Calculated properties

| Compound | Symmetry | Theory | Excess enthalpy over a mechanical mixture of Fm-3m Cs2SnCl6 and Fm-3m Cs2SnBr6 [meV atom⁻¹] |
|---|---|---|---|
| Cs2SnBr4Cl2 | I4/mmm | optB88-vdW | 5.777 |